Computed values

With HSE06 hybrid DFT, we obtain for K2Cu2ZrTe4 (space group C222) a theoretical band gap of 1.74 eV.
With r2SCAN+rVV10, we obtain for Ag₂Al₂Te₃Se (space group C2) a m_e* (13° from [100]) of 0.15 m_0, an electron effective mass at 13° from c* of 0.17 m_0 and an electron effective mass along [010] of 0.17 m_0.
Calculations on Ba2Sr3In2 (space group C2/m) with r2SCAN meta-GGA yield a C46 of -0.4 GPa.
Calculations on Y2Au4InGa3 (space group P-4m2) with r2SCAN meta-GGA yield an absorptive part of the interband relative permittivity at 3 eV of 12 and an absorptive part of the interband relative permittivity at 5 eV of 6.8.
With r2SCAN meta-GGA, we obtain for Sc₄Ni₃Al₁₆ (space group P4/mmm) a Sc 3d PDOS at E_F (states/eV/Sc atom) of 0.46, a Ni 3d PDOS at E_F (states/eV/Ni atom) of 0.21 and an Al 3p PDOS at E_F (states/eV/Al atom) of 0.13.
Calculations on BaCuAlSi₂ (space group I4̄m2) with r2SCAN meta-GGA yield a volume of 19.9 Å3/atom.
Calculations on CuPdSe2 (space group P-1) with r2SCAN meta-GGA yield an absorptive part of the interband relative permittivity at 0.5 eV of 29, an absorptive part of the interband relative permittivity at 0.75 eV of 19, an absorptive part of the interband relative permittivity at 1 eV of 14, an absorptive part of the interband relative permittivity at 1.25 eV of 14, an absorptive part of the interband relative permittivity at 1.5 eV of 14 and an absorptive part of the interband relative permittivity at 2 eV of 14.
Calculations on ScTi3Ru4 (space group Pmmm) with r2SCAN meta-GGA yield a worst-axis ρ_0λ of 21.1 ×10⁻¹⁶ Ω m².
Calculations on Rb2SrZrSe4 (space group P2/m) with r2SCAN+rVV10 yield a convex hull distance ΔE_hull of 37 meV per atom, a cohesive energy (E_coh) of 4.30 eV atom⁻¹ and a mass per unit volume of 4.52 g cm⁻³.
With r2SCAN meta-GGA, we obtain for Mn₂Hf₃S₈ (space group C2/m) a C46 of 1.4 GPa.
Calculations on Zr₃Pd₂Al (space group P4/mmm) with r2SCAN meta-GGA yield a shortest Zr–Pd bond length of 2.90 Å and a shortest Zr–Al bond length of 2.98 Å.
With r2SCAN meta-GGA, we obtain for BaP₂TeO₈ (space group R32) a number of electrons in occupied 5p states per Te atom of 1.6, a centroid of the occupied Te 5p PDOS (E_VBM = 0) of -6.39 eV, a number of electrons in occupied 2p states per O atom of 5.0 and a centroid of the occupied O 2p PDOS (E_VBM = 0) of -3.19 eV.